Simulation summary

We ran HSE06 hybrid DFT on tetragonal Bi3O2S3 in No. 139 and found that its theoretical band gap is 0.84 eV.
When tetragonal AgPd3Ba2Sb4 in No. 115 is calculated with r2SCAN+rVV10, the wavelength (dip in reflectance) is 500 nm and the reflectance (dip in reflectance) is 24 %.
When orthorhombic Al3Au2IrTiHf2 in No. 38 is calculated with r2SCAN meta-GGA, the interband ε2 (0.5 eV) is 38, the interband ε2 (0.75 eV) is 32, the interband ε2 (1 eV) is 34, the interband ε2 (1.25 eV) is 30, the interband ε2 (1.5 eV) is 26 and the interband ε2 (2 eV) is 21.
When rhombohedral barium hexafluoroiridate(IV) in No. 148 is calculated with r2SCAN meta-GGA, the effective density of valence states at 300 K is 2e+21 per cm³, the distance to the next valence band of its spin is 0.00 eV and the distance to the valence top of the other spin is 0.26 eV.
We ran HSE06 hybrid DFT on LiCaVF6 in P312 and found that its sizes of the largest moments within atomic spheres (V) is 1.55 μB.
We ran r2SCAN meta-GGA on triclinic GaIrLa3 in No. 2 and found that its shear modulus is 12.1 GPa, its Young's modulus is 33.2 GPa, its Poisson ratio is 0.37, its density is 7.71 g/cm³, its hydrostatic bulk modulus is 40.7 GPa and its universal anisotropy index is 4.5.
When monoclinic IrPd3Ag3O8 in No. 12 is calculated with HSE06 hybrid DFT, the theoretical least direct gap is 0.84 eV.
We ran r2SCAN meta-GGA on tetragonal Pt4TiSr2Ge3 in No. 115 and found that its resistivity times mean free path along worst axis is 74.7 ×10⁻¹⁶ Ω m².